DFT results

r2SCAN+rVV10 predicts that the (213̄0) surface plane of scandium oxysulphide (Sc₂O₂S) (P6₃/mmc, no. 194) has a surface energy σ of 1.35 J m⁻².
TASK predicts that the rubidium silver phosphide Rb₃Ag₃P₂ (R3̄m, no. 166) has a calculated difference between the minimum direct gap and the fundamental gap with the TASK functional of 0.00 eV.
QSGW predicts that GaCdSbTe (R3m, no. 160) has a calculated energy band gap of 0.82 eV.
strained cells' stresses (r2SCAN+rVV10) gives hexagonal antiperovskite BiBa₃N a longitudinal (P-wave) modulus fed into AMSET of 51 GPa.
r2SCAN+rVV10 predicts that ordered ZnSnSb₁.₅P₀.₅ (C2, no. 5) has a maximum directional lattice thermal conductivity at room temperature from the Boltzmann transport equation with r2SCAN of 10.95 W/mK.
DFT-r2SCAN predicts that ordered Hf₁.₅Zr₀.₅N (C2/m, no. 12) has an enthalpy of formation of -1.38 eV/atom.
DFT-r2SCAN predicts that Zr5Si3N (P63/mcm) has a ρ_calc of 6.04 g cm⁻³, a formation energy with respect to competing phases of 0 meV atom⁻¹, a cohesive energy of 6.42 eV/atom and a DOS(EF) of 0.36 per eV per atom.
DFT-r2SCAN gives Y2CSe (P63/mmc) an average volume per atom of 20.3 Å³ per atom.
the study of doping limits (r2SCAN+rVV10, against HSE06's band edges) predicts that ordered Mg₂Ge₀.₅Si₀.₅ (R3̄m, no. 166) has a p-type pinning energy relative to the VBM of -0.39 eV and an n-type pinning energy below the CBM of -0.65 eV.
Boltzmann equation in the hybrid HSE06 gives rutile SnO2 (P42/mnm) (temperature: 300) a HSE06-BTE ⟨κl⟩ at room temperature of 46.89 W/mK, a smallest eigenvalue of κ_lat (HSE06, phonon BTE, T = 300 K) of 39.73 W/mK, a κL anisotropy (max/min) at room temperature from the HSE06 phonon BTE of 1.54, an average phonon broadening relative to mode frequency at room temperature from the BTE with the HSE06 hybrid functional of 0.69 % and a wave-like tunneling fraction of κL at room temperature from the Boltzmann transport equation with HSE06 of 0.36 %. As measured, it has a thermal conductivity of 30.3 W/(m K) (ceramic, 311 K, 98% SnO2, bulk density 6.62 g/cm3).
r2SCAN, for the best-conducting or the mean polarisation gives delafossite palladium cobalt oxide a photon energy for an interband contribution of 1 to the imaginary permittivity (light polarized along the best-conducting direction or polarization-averaged) of 0.72 eV.
rev-vdW-DF2 gives CsPN₂ (C2/c, no. 15) a calculated energy band gap of 3.44 eV.
r2SCAN, from the optical spectrum gives the Fe-Co-Al compound Fe₄CoAl (P4/mmm, no. 123) a plasma frequency ωp of the free electrons of 5.30 eV.
r2SCAN+rVV10 gives the copper beryllium tin selenide Cu₂BeSnSe₄ (I4̄, no. 82) a G-modulus of 31 GPa and an E-modulus of 81 GPa.
DFT-r2SCAN gives Na₄TeO₅ (P1̄, no. 2) a κ_lat along the a axis at room temperature from the phonon Boltzmann equation in r2SCAN of 1.31 W/mK, a κ_lat,b (300 K, BTE, r2SCAN) of 1.26 W/mK, a r2SCAN BTE lattice thermal conductivity along c at room temperature of 1.30 W/mK, a MFP below which phonons contribute 50% of κ_lat at room temperature (r²SCAN, BTE) of 2.8 nm, a directionally averaged lattice thermal conductivity κl at room temperature for a monoisotopic composition (Peierls–Boltzmann equation, r2SCAN) of 1.32 W/mK and a Γ_4ph/Γ_total of heat-carrying phonons at room temperature (r2SCAN, BTE) of 20.5 %.
r2SCAN+U predicts that MgGaTiP₃O₁₂ (R3c, no. 161) has a relative weight of four-phonon processes in the scattering of heat-conducting phonons at room temperature (r2SCAN+U Boltzmann transport) of 16.3 %.